Calculated properties

BaSnO3 (space group R-3) by r²SCAN => ΔEf -2.35 eV/atom
BaAl2As2O7 (space group No. 155) by r²SCAN => ΔEf -2.54 eV/atom
Fe2(SeO3)3 (space group No. 176) by HSE06 => ΔEf -1.10 eV/atom [experiment: Fe2(SeO3)3 (phase not stated): formation enthalpy -1706.2 kJ/mol (298 K)]
Ho4BS3 (space group No. 65) by r²SCAN => ΔEf -1.90 eV/atom
K2TeBr4 (space group No. 139) by r2SCAN+rVV10 => ΔEf -1.26 eV/atom
matlockite-type SrClF by r²SCAN => ΔEf -3.61 eV/atom
ZrTa2N (space group P4/nmm) by r²SCAN => ΔEf -0.94 eV/atom
La5Mo4O16 (space group No. 1) by r2SCAN+U => ΔEf -2.99 eV/atom
Ra5Bi2O2 (space group No. 123) by r2SCAN+rVV10 => ΔEf -1.76 eV/atom
Ti4MnRu3 (space group P4/mmm) by r²SCAN => ΔEf -0.66 eV/atom
C4H7O4N7 (space group No. 2) by r2SCAN+rVV10 => ΔEf -0.12 eV/atom
paramontroseite VO2 (space group No. 62) by r²SCAN => ΔEf -2.57 eV/atom [experiment: VO2 (α): formation enthalpy -715.5 kJ/mol (298 K)]